{"compound": "Ca₂Ni₃Pt", "space_group": "R3̄m, rhombohedral", "method": "r²SCAN", "average volume per atom [Å3/atom]": 15.9}